Calculated properties

We ran r²SCAN+rVV10 on a t-ZrO₂ (100) slab in vacuum (P42/nmc, 8 cation layers) (indexed on a 3.6 × 3.6 × 5.2 Å cell, with 1 NH3 taken up on each face per 37 Å² cell) (remark: not checked against measurements; it may have no barrier to the lower form; sensitive to the arrangement of H; only metastable) and found that its mean cation Bader charge Q_B in cation layer 7 from the higher-vacuum-level side is 2.69 e and its mean cation Bader charge Q_B in cation layer 8 from the higher-vacuum-level side is 2.62 e.
When an unsupported 8-cation-layer (001) slab cleaved from ferroelectric o-HfO₂ (Pca21) (polar axis c, bare, faces named by its polarization as cut) is calculated with r²SCAN+rVV10 (remark: not checked against measurements; the film left that phase as it relaxed, and what it became depends on the search), the mean cation q_Bader (cation layer 7 from the +P face) is 2.65 e and the mean cation q_Bader (cation layer 8 from the +P face) is 2.58 e.
We ran r²SCAN+rVV10 on an unsupported 8-cation-layer (011) slab cleaved from ferroelectric o-Hf₀.₅Zr₀.₅O₂ (Pca21) (polar axis c, Hf and Zr in alternate planes, with 1 HCl taken up on each face per 37 Å² cell) (remark: not checked against measurements; it may have no barrier to the lower form; only metastable) and found that its mean cation q_Bader (cation layer 7 from the +P face) is 2.66 e and its mean cation q_Bader (cation layer 8 from the +P face) is 2.63 e.
We ran r²SCAN+rVV10 on an unsupported ultrathin film of rutile-phase GeO₂ (P42/mnm) consisting of 16 cation planes parallel to (001) (bare) (remark: not checked against measurements) and found that its average Bader charge on the cations of cation plane 7, counting inwards from the surface (mean of the two sides) is 2.59 e and its average Bader charge on the cations of cation plane 8, counting inwards from the surface (mean of the two sides) is 2.59 e.
We ran r²SCAN+rVV10 on a freestanding (0001)-oriented film of wurtzite GaN (P63mc, 10 cation layers thick) (2×2 cell, with 3 × (OH⁻ added on the positive face and H⁺ added on the negative face) per 35 Å² cell) (remark: not checked against measurements) and found that its mean cation q_Bader (cation layer 7 from the +P face) is 1.62 e, its mean cation q_Bader (cation layer 8 from the +P face) is 1.62 e, its mean cation q_Bader (cation layer 9 from the +P face) is 1.62 e and its mean cation q_Bader (cation layer 10 from the +P face) is 1.63 e.
We ran r²SCAN+rVV10 on a free-standing (11-20) film of 14 cation layers cut from wurtzite (P63mc) ZnO (bare) (remark: not checked against measurements) and found that its average Bader charge on the cations of cation plane 7, counting inwards from the surface (mean of the two sides) is 1.27 e.
We ran r²SCAN+rVV10 on a freestanding (0001)-oriented film of wurtzite AlN (P63mc, 7 cation layers thick) (2×2 cell, with 3 × (OH⁻ added on the positive face and H⁺ added on the negative face) per 33 Å² cell) (remark: not checked against measurements) and found that its mean cation q_Bader (cation layer 7 from the +P face) is 2.41 e.